Calculated properties

Within HSE06 on r2SCAN geometries, a Zn atom (bonded to 5 O at 1.94 to 2.50 Å) in amorphous In-Ga-Zn oxide (In:Ga:Zn = 2:1:3) (defect-free, quenched sample 4) (remark: such values missed their lab check; a learned potential made the glass; the sign means little, as η is near 1) is found to have a ⁶⁷Zn NQCC (C_Q) of 18.4 MHz.
A Zn atom (bonded to 4 O; 3.72 Å from the defect) at an O vacancy (charge 0; the missing O was bonded to 2 In and 2 Zn; nearest metals In at 1.5 Å, Zn at 1.8 Å, Zn at 2.2 Å, Ga at 3.0 Å and In at 3.1 Å) in amorphous indium gallium zinc oxide with an atomic ratio of In:Ga:Zn = 1:1:4 was studied in DFT (r2SCAN) (remark: such values missed their lab check; a learned potential made the glass; the sign means little, as η is near 1), where its ⁶⁷Zn NQCC (C_Q) equals 17.6 MHz and its η_Q equals 0.91.
A Zn atom (bonded to 4 O; 1.65 Å from the defect) at an O vacancy (charge +2; the missing O was bonded to 1 Ga and 2 Zn; nearest metals Zn at 1.7 Å, Ga at 2.6 Å, Zn at 3.1 Å, Zn at 3.2 Å and Ga at 3.3 Å) in amorphous Ga-Zn-O with Ga:Zn = 1:2 was studied in LAK on r2SCAN geometries (remark: such values missed their lab check; a learned potential made the glass), where its ⁶⁷Zn NQCC (C_Q) equals -28.5 MHz.
A Zn atom (bonded to 4 O; 2.42 Å from the defect) (the higher in coupling of 2 such) at interstitial H (charge +1; as a hydroxyl; nearest metals Ga at 2.2 Å, Zn at 2.4 Å, Zn at 2.4 Å, Zn at 2.5 Å and In at 2.7 Å) in a-InGaZnO₄ (cooling rate 3 K/ps) was studied in HSE06 on r2SCAN geometries (remark: such values missed their lab check; a learned potential made the glass; the sign means little, as η is near 1), where its ⁶⁷Zn NQCC (C_Q) equals -9.5 MHz.
A Zn atom (bonded to 4 O; 3.85 Å from the defect) at interstitial H (charge -1; as H on metal; nearest metals Zn at 1.7 Å, In at 1.9 Å, Zn at 2.8 Å, Zn at 3.0 Å and Zn at 3.4 Å) in amorphous In-Zn-O with In:Zn = 2:1 was studied in DFT (r2SCAN) (remark: such values missed their lab check; a learned potential made the glass; usually not the lowest form at this charge; includes a lasting rearrangement of the glass), where its ⁶⁷Zn NQCC (C_Q) equals 25.9 MHz and its η_Q equals 0.88.
A Zn atom (bonded to 4 O; 3.43 Å from the defect) at interstitial H (charge -1; as a hydroxyl; nearest metals In at 2.5 Å, Zn at 2.6 Å, In at 2.7 Å, In at 2.7 Å and Zn at 2.8 Å) in amorphous indium gallium zinc oxide with an atomic ratio of In:Ga:Zn = 1:2:1 was studied in LAK on r2SCAN geometries (remark: such values missed their lab check; a learned potential made the glass; it may ionize in a larger cell; metals trap two of the electrons, and in HSE06 such forms are almost never as stable as charge +1; includes a lasting rearrangement of the glass), where its ⁶⁷Zn NQCC (C_Q) equals 36.9 MHz.
Within LAK on r2SCAN geometries, a Zn atom (bonded to 4 O; 2.88 Å from the defect) at interstitial H (charge +1; as a hydroxyl; nearest metals Zn at 2.4 Å, Zn at 2.4 Å, Zn at 2.5 Å, Zn at 2.6 Å and In at 2.6 Å) in amorphous In-Zn oxide (In:Zn = 1:2) (remark: such values missed their lab check; a learned potential made the glass) is found to have a ⁶⁷Zn NQCC (C_Q) of 27.0 MHz.
Within HSE06 on r2SCAN geometries, a Zn atom (neighbours O at 1.98, 1.99, 2.07 and 2.30 Å; H at 1.65 Å; nearest metal Zn at 2.61 Å; 1.65 Å from the defect) at interstitial H (charge -1; as H on metal; nearest metals Zn at 1.7 Å, Zn at 1.7 Å, Ga at 2.9 Å, Zn at 3.1 Å and Ga at 3.4 Å) in amorphous indium gallium zinc oxide with an atomic ratio of In:Ga:Zn = 1:3:6 (remark: such values missed their lab check; a learned potential made the glass; usually not the lowest form at this charge) is found to have a ⁶⁷Zn NQCC (C_Q) of -18.0 MHz and a η_Q of 0.71.
Within LAK on r2SCAN geometries, a Zn atom (bonded to 4 O; 2.67 Å from the defect) at interstitial H (charge -1; as a hydroxyl; nearest metals Zn at 2.4 Å, Ga at 2.5 Å, In at 2.6 Å, Zn at 2.7 Å and Zn at 2.7 Å) in amorphous indium gallium zinc oxide with an atomic ratio of In:Ga:Zn = 1:4:1 (remark: such values missed their lab check; a learned potential made the glass; it may ionize in a larger cell; metals trap two of the electrons, and in HSE06 such forms are almost never as stable as charge +1) is found to have a ⁶⁷Zn NQCC (C_Q) of 32.0 MHz.
A Zn atom (neighbours O at 1.87, 1.94, 1.98 and 2.01 Å; nearest metal In at 3.05 Å; 2.19 Å from the defect) at an O vacancy (charge +2; the missing O was bonded to 2 In, 1 Ga and 1 Zn; nearest metals Zn at 2.2 Å, Ga at 2.3 Å, In at 2.5 Å, In at 2.5 Å and Ga at 3.2 Å) in amorphous indium gallium zinc oxide with an atomic ratio of In:Ga:Zn = 4:1:1 was studied in DFT (r2SCAN) (remark: such values missed their lab check; a learned potential made the glass; includes a lasting rearrangement of the glass), where its ⁶⁷Zn NQCC (C_Q) equals -20.7 MHz and its η_Q equals 0.80.
Within HSE06 on r2SCAN geometries, a Zn atom (bonded to 5 O; 3.65 Å from the defect) at interstitial H (charge +1; as a hydroxyl; nearest metals Ga at 2.4 Å, Ga at 2.5 Å, Ga at 2.9 Å, Ga at 3.0 Å and Ga at 3.0 Å) in amorphous Ga-Zn-O with Ga:Zn = 5:1 (remark: such values missed their lab check; a learned potential made the glass) is found to have a ⁶⁷Zn NQCC (C_Q) of -11.3 MHz.
A Zn atom (bonded to 4 O and 1 H; to 5 O without the defect; 1.69 Å from the defect) at interstitial H (charge -1; as H on metal; nearest metals Zn at 1.7 Å, Zn at 1.7 Å, Ga at 3.1 Å, Ga at 3.2 Å and Ga at 3.4 Å) in amorphous Ga-Zn-O with Ga:Zn = 1:1 was studied in LAK on r2SCAN geometries (remark: such values missed their lab check; a learned potential made the glass; usually not the lowest form at this charge), where its ⁶⁷Zn NQCC (C_Q) equals 23.5 MHz.
Within LAK on r2SCAN geometries, a Zn atom (bonded to 4 O; 3.07 Å from the defect) at an O vacancy holding two H (charge 0; as two H on metals; the missing O was bonded to 1 Ga and 3 Zn; nearest metals Ga at 1.6 Å, Zn at 2.1 Å, Zn at 2.2 Å, Zn at 3.0 Å and Zn at 3.5 Å) in amorphous Ga-Zn-O with Ga:Zn = 1:5 (remark: such values missed their lab check; a learned potential made the glass; includes a lasting rearrangement of the glass) is found to have a ⁶⁷Zn NQCC (C_Q) of 16.5 MHz.
Within LAK on r2SCAN geometries, a Zn atom (bonded to 4 O; 2.74 Å from the defect) at interstitial H (charge -1; as H on metal; nearest metals In at 1.8 Å, In at 2.0 Å, Zn at 2.4 Å, Zn at 2.7 Å and In at 3.2 Å) in amorphous In-Ga-Zn oxide (In:Ga:Zn = 2:1:2) (remark: such values missed their lab check; a learned potential made the glass; usually not the lowest form at this charge) is found to have a ⁶⁷Zn NQCC (C_Q) of -22.2 MHz.
Within DFT (r2SCAN), a Zn atom (bonded to 5 O; 3.62 Å from the defect) at an O vacancy holding two H (charge +2; as one H on metal and a hydroxyl; the missing O was bonded to 2 Ga and 2 Zn; nearest metals Zn at 1.5 Å, Ga at 1.9 Å, Zn at 2.2 Å, Ga at 2.3 Å and Ga at 3.3 Å) in amorphous indium gallium zinc oxide with an atomic ratio of In:Ga:Zn = 1:3:2 (remark: such values missed their lab check; a learned potential made the glass) is found to have a ⁶⁷Zn NQCC (C_Q) of -13.1 MHz and a η_Q of 0.88.
Within LAK on r2SCAN geometries, a Zn atom (bonded to 4 O; 2.73 Å from the defect) at interstitial H (charge -1; as a hydroxyl; nearest metals Ga at 2.4 Å, Zn at 2.5 Å, Zn at 2.7 Å, Ga at 3.2 Å and Ga at 3.2 Å) in amorphous Ga-Zn-O with Ga:Zn = 2:1 (remark: such values missed their lab check; a learned potential made the glass; metals trap two of the electrons) is found to have a ⁶⁷Zn NQCC (C_Q) of 7.8 MHz.
A Zn atom (bonded to 4 O at 1.90 to 2.05 Å) (the higher in coupling of 2 such) in amorphous In-Ga-Zn oxide (In:Ga:Zn = 1:1:2) (defect-free, quenched sample 7) was studied in DFT (r2SCAN) (remark: such values missed their lab check; a learned potential made the glass), where its ⁶⁷Zn NQCC (C_Q) equals 20.2 MHz and its η_Q equals 0.55.
Within HSE06 on r2SCAN geometries, a Zn atom (bonded to 4 O; 3.76 Å from the defect) at an O vacancy (charge 0; the missing O was bonded to 4 Zn; nearest metals Zn at 1.6 Å, Zn at 1.8 Å, Zn at 1.9 Å, Zn at 2.1 Å and Zn at 3.5 Å) in amorphous In-Zn-O with In:Zn = 1:3 (remark: such values missed their lab check; a learned potential made the glass; the sign means little, as η is near 1) is found to have a ⁶⁷Zn NQCC (C_Q) of -20.6 MHz.
Within DFT (r2SCAN), a Zn atom (bonded to 4 O; 3.68 Å from the defect) at an O vacancy with one H 6.8 Å away (charge +1; as H on metal; the missing O was bonded to 2 In, 1 Ga and 1 Zn; the metals nearest to the vacant site are Zn at 1.9 Å, In at 1.9 Å, Ga at 2.3 Å, In at 2.5 Å and In at 3.4 Å) in amorphous indium gallium zinc oxide with an atomic ratio of In:Ga:Zn = 3:2:1 (remark: such values missed their lab check; a learned potential made the glass; includes a lasting rearrangement of the glass) is found to have a ⁶⁷Zn NQCC (C_Q) of 20.2 MHz and a η_Q of 0.76.
Within DFT (r2SCAN), a Zn atom (bonded to 4 O; 2.87 Å from the defect) at interstitial H (charge -1; as H on metal; nearest metals Zn at 1.6 Å, Zn at 1.7 Å, Zn at 2.9 Å, Zn at 3.2 Å and Zn at 3.2 Å) in amorphous In-Zn-O with In:Zn = 1:5 (remark: such values missed their lab check; a learned potential made the glass; usually not the lowest form at this charge; includes a lasting rearrangement of the glass) is found to have a ⁶⁷Zn NQCC (C_Q) of 8.4 MHz and a η_Q of 0.57.
A Zn atom (bonded to 4 O; 3.35 Å from the defect) at an O vacancy with one H 5.5 Å away (charge +1; as H on metal; the missing O was bonded to 1 In and 2 Ga; the metals nearest to the vacant site are Ga at 1.8 Å, Ga at 2.1 Å, In at 2.3 Å, Ga at 2.8 Å and Ga at 3.3 Å) in amorphous indium gallium zinc oxide with an atomic ratio of In:Ga:Zn = 2:3:1 was studied in LAK on r2SCAN geometries (remark: such values missed their lab check; a learned potential made the glass), where its ⁶⁷Zn NQCC (C_Q) equals -22.2 MHz.
A Zn atom (bonded to 5 O; 2.88 Å from the defect) at an O vacancy (charge 0; the missing O was bonded to 3 In; nearest metals In at 1.5 Å, In at 1.9 Å, In at 2.7 Å, In at 2.8 Å and Zn at 2.9 Å) in amorphous In-Zn-O with In:Zn = 5:1 was studied in HSE06 on r2SCAN geometries (remark: such values missed their lab check; a learned potential made the glass), where its ⁶⁷Zn NQCC (C_Q) equals 17.9 MHz.
Within HSE06 on r2SCAN geometries, a Zn atom (bonded to 4 O; 3.63 Å from the defect) at an O vacancy (charge +2; the missing O was bonded to 2 In and 2 Zn; nearest metals In at 2.2 Å, Zn at 2.5 Å, Zn at 2.5 Å, Zn at 2.9 Å and Zn at 3.2 Å) in amorphous indium gallium zinc oxide with an atomic ratio of In:Ga:Zn = 5:1:6 (remark: such values missed their lab check; a learned potential made the glass; includes a lasting rearrangement of the glass) is found to have a ⁶⁷Zn NQCC (C_Q) of -21.0 MHz.
A Zn atom (bonded to 3 O; 3.36 Å from the defect) at an O vacancy holding one H (charge -1; as H on metal; the missing O was bonded to 2 In and 2 Zn; nearest metals Zn at 1.7 Å, In at 2.2 Å, Zn at 2.3 Å, In at 2.6 Å and Zn at 3.7 Å) in amorphous In-Ga-Zn oxide (In:Ga:Zn = 3:1:1) was studied in HSE06 on r2SCAN geometries (remark: such values missed their lab check; a learned potential made the glass; it may ionize in a larger cell; metals trap two of the electrons, and in HSE06 such forms are almost never as stable as charge +1), where its ⁶⁷Zn NQCC (C_Q) equals 46.4 MHz.